Calculated properties

[r2SCAN meta-GGA] (102)-oriented Al3GaSb4 surface (I-42m) (remark: on (102), next to Al and Sb): barrier to splitting gaseous H2 in r2SCAN = 0.918 eV, energy of H2's fragments side by side in r2SCAN = 0.28 eV, transition-state energy for splitting H2 in r2SCAN = 0.92 eV
[r2SCAN meta-GGA] (114)-oriented AgAl3As2Te2 surface (P-4m2) (remark: on (114), next to Al and Te): barrier to splitting gaseous H2 in r2SCAN = 0.626 eV, barrier to splitting adsorbed H2 in r2SCAN = 0.71 eV, transition-state energy for splitting H2 in r2SCAN = 0.63 eV, energy of H2's fragments side by side in r2SCAN = 0.32 eV
[r2SCAN meta-GGA] (001)-oriented Cd3Sr5 surface (I4/mcm) (remark: on the Sr side of (001), next to Sr): barrier to splitting gaseous H2 in r2SCAN = 0.131 eV
[r2SCAN meta-GGA] (0001)-oriented Al2C4Ga2Zr surface (P-3m1) (remark: on the Ga side of (0001), next to C and Ga): barrier to splitting gaseous H2 in r2SCAN = 1.159 eV, energy of H2's fragments side by side in r2SCAN = 0.34 eV, transition-state energy for splitting H2 in r2SCAN = 1.16 eV
[r2SCAN meta-GGA] (001)-oriented S3SbSc surface (P21/m) (remark: on (001), next to S and Sb): barrier to splitting gaseous H2 in r2SCAN = 1.668 eV, energy of H2's fragments side by side in r2SCAN = 1.00 eV, transition-state energy for splitting H2 in r2SCAN = 1.67 eV